First-principles data

Formula	System	Theory	Remark	Result
α-PbO2-structured TiO2 with 2 In_Ti and 1 Mo_Ti substitutions in 8 formula units	energetically preferred among sampled configurations, mechanically free, P1 structure	r²SCAN+rVV10	not checked against measurements; the α-PbO2-type cell's phonons weren't tested	average Ti–ligand bond length 1.926 Å; ECN of Ti 5.2; average Mo–ligand bond length 1.875 Å; ECN of Mo 5.2; average In–ligand bond length 2.153 Å; ECN of In 5.8
TiO2 in the rutile structure with Y on 2 of the Ti sites and F on 2 of the O sites in 8 formula units	energetically preferred among sampled configurations, mechanically free, P1 structure	r²SCAN+rVV10	not checked against measurements; the rutile cell is partly reconstructed	average Ti–ligand bond length 1.918 Å; shortest bond distance involving titanium 1.752 Å; ECN of Ti 5.1; maximum displacement d_max of Ti from its ideal site 0.51 Å; average Y–ligand bond length 2.244 Å; shortest bond distance involving yttrium 2.150 Å
anatase TiO2 with 2 Ga for Ti and 1 O vacancy in 16 formula units	lowest arrangement found, stress-free, space group P2/m	r²SCAN+rVV10	not checked against measurements; its symmetry isn't settled	average Ti–ligand bond length 1.935 Å; shortest bond distance involving titanium 1.777 Å; ECN of Ti 5.8; maximum displacement d_max of Ti from its ideal site 0.25 Å; average Ga–ligand bond length 1.919 Å; shortest bond distance involving gallium 1.895 Å
rutile TiO2 with 1 Zr for Ti in 8 formula units	(110) film clamped to the lattice of MoO2, space group Cm	r²SCAN+rVV10	not checked against measurements; for one orientation of the dopants	average Ti–ligand bond length 1.913 Å; shortest bond distance involving titanium 1.811 Å; ECN of Ti 5.4; maximum displacement d_max of Ti from its ideal site 0.31 Å; average Zr–ligand bond length 2.053 Å; shortest bond distance involving zirconium 2.027 Å
anatase-type TiO2 with Ti-site co-doping by 1 Nd and 1 Ta per 8 formula units	energetically preferred among sampled configurations, mechanically free, P1 structure	r²SCAN+rVV10	not checked against measurements	average Ti–ligand bond length 1.938 Å; shortest bond distance involving titanium 1.781 Å; ECN of Ti 5.6; maximum displacement d_max of Ti from its ideal site 0.37 Å; average Nd–ligand bond length 2.314 Å; shortest bond distance involving neodymium 2.228 Å
(Be, H) co-doped rutile TiO2 (1 Ti-site Be and 2 interstitial H in 16 f.u.)	energetically preferred among sampled configurations, mechanically free, P1 structure	r²SCAN+rVV10	not checked against measurements; the rutile cell is partly reconstructed; the rutile cell can't hold a distortion that may lower it	average Ti–ligand bond length 1.946 Å; shortest bond distance involving titanium 1.798 Å; ECN of Ti 5.7; maximum displacement d_max of Ti from its ideal site 0.24 Å; average Be–ligand bond length 1.636 Å; shortest bond distance involving beryllium 1.574 Å
Pb-substituted anatase TiO2 with 1 Pb on the Ti sublattice and 1 vacancy on the O sublattice per 12 f.u.	energetically preferred among sampled configurations, mechanically free, P1 structure	r²SCAN+rVV10	not checked against measurements; the anatase cell is partly reconstructed	average Ti–ligand bond length 1.923 Å; shortest bond distance involving titanium 1.757 Å; ECN of Ti 5.4; maximum displacement d_max of Ti from its ideal site 0.86 Å; average Pb–ligand bond length 2.317 Å; shortest bond distance involving lead 2.201 Å
anatase TiO2:In,Li (1 In replacing Ti, 1 interstitial Li, 8-formula-unit cell)	energetically most favorable arrangement found, stress-free monoclinic cell (Cm)	r²SCAN+rVV10	not checked against measurements	average Ti–ligand bond length 1.948 Å; shortest bond distance involving titanium 1.841 Å; ECN of Ti 5.8; maximum displacement d_max of Ti from its ideal site 0.13 Å; average In–ligand bond length 2.119 Å; shortest bond distance involving indium 2.067 Å